Computed values

O9 Pb3 Ti2 Zr1 (Cmmm) by SevenNet-0 (machine-learned potential) => volume per atom 13.4 Å³/atom